Simulation summary

With DFT-PBE, we obtain for Hf2CoCuSn2 in P3m1 (remark: doubtful: it includes the strain energy of another functional's geometry) a formation enthalpy of -0.37 eV per atom.
Calculations on Ag2K3Rb3O2 in Pmmm, orthorhombic with DFT (r2SCAN) (remark: doubtful: it includes the strain energy of another functional's geometry) yield a formation enthalpy of -0.62 eV per atom.